Calculated properties

NaAuBaSe2 in P2/c, #13, fixed NaAuPbSe2 cell / r²SCAN / mean distance to the nearest neighbour: 2.667 Å / mean distance from the Ba site to its 6 nearest neighbours: 3.216 Å
Zr4AgCu in I422 / EAM (force field) / volume: 20.0 Å³ per atom
MnHgCl2 in C2/m, #12 / GGA-PBEsol (remark: doubtful) / lattice constant c: 9.525 Å
Nb2RuNiSn2 in I-42d, #122 / GGA-PBEsol / shear modulus (Hill average): 71.86 GPa / Young's modulus (Hill average): 188.4 GPa / elastic constant C11: 269.9 GPa / elastic constant C12: 116.0 GPa / elastic constant C13: 113.9 GPa
In3BN3P in P3m1, #156, +1% biaxial strain parallel to (11-20) / HSE / theoretical band gap: 0.00 eV
Mg2EuAs2 in P-3m1, #164, -1.5% biaxial strain parallel to (0001) / r²SCAN / density of states within about 0.2 eV of the Fermi level: 0.734 states/eV per atom / spin polarisation near the Fermi level: 99.91 % / largest spin moment on one atom: 6.907 μB / energy relative to the unstrained cell: 4.482 meV/atom / mean in-plane stress, positive in tension: -2.008 GPa
Hf4InGeN2 in P-6m2 / HSEsol / theoretical band gap: 0.00 eV
Ga5AlP4Sb2 in Pmm2 / HSE / longest distance from Ga to its first shell of neighbours: 2.608 Å
Mg2ScSn in P4/mmm, #123, -1.2% biaxial strain parallel to (001) / SG4 / lowest optical phonon at the zone centre (negative if imaginary): 144.4 cm⁻¹
Na3ZnF6 in R3, #146, fixed Na3HgF6 cell / r2SCAN+SOC (remark: doubtful: the average over energy may be far from the value at the Fermi level itself, and can even change the other way) / density of states within about 0.2 eV of the Fermi level: 1.037 states/eV per atom
HfS2Br2 in P-1, #2 / rVV10 (remark: doubtful) / mean electron mass: 2.52 electron masses
beta-cristobalite SiO2 in I-42d, #122, biaxially strained by +4.5% in the (100) plane, cell otherwise fixed / Tersoff (force field) / energy relative to the unstrained cell: 36.39 meV/atom / mean in-plane stress, positive in tension: 7.659 GPa
KScSeTe in R3m, #160 / r²SCAN / static permittivity: 14.2
CrLi8 in I4/mmm, #139 / HSE / theoretical band gap: 0.00 eV
Mn2Co3In in Cmmm, #65 / PET-OMat-S (machine-learned potential) / shear modulus (Hill average): 79.95 GPa / Young's modulus (Hill average): 204.6 GPa / Poisson's ratio (Hill average): 0.279 / longitudinal speed of sound in a polycrystal: 5.463 km/s / transverse speed of sound in a polycrystal: 3.023 km/s / elastic Debye temperature: 429.8 K
ZnZrIrNi in F-43m, #216 / r2SCAN-L / volume: 15.2 Å³ per atom
Pb2Sb2STe4 in R3m, #160 / r2SCAN+rVV10 / energy of formation: -0.28 eV per atom
Au4AgIn in C2/m, -0.8% uniaxial strain along [001] / HSE (remark: without LO-TO splitting) / top optical phonon: 152 cm⁻¹
ordered ZrSe0.5S0.5 in Imma, #74 / HSE (remark: doubtful) / energy of mixing from ZrS and ZrSe in the P4/nmm structure: 29.83 meV/atom
BaLa3Pd in Pm-3m, #221 / r²SCAN / density of states within about 0.2 eV of the Fermi level: 2.253 states/eV per atom
In3GaAsP3 in R3m, #160 / r²SCAN / energy of formation: -0.37 eV per atom
In4GaP4Sb in Imm2, #44, P = 6 GPa / r²SCAN / volume: 24.3 Å³ per atom
TaMo8 in I4/mmm, #139 / r²SCAN / volume: 15.9 Å³ per atom
K4OBrI in I4mm, #107 / GGA-PBEsol / elastic constant C33: 31.03 GPa / elastic constant C44: 4.60 GPa / Poisson's ratio (Hill average): 0.282 / longitudinal speed of sound in a polycrystal: 3.086 km/s / transverse speed of sound in a polycrystal: 1.700 km/s / elastic Debye temperature: 177.1 K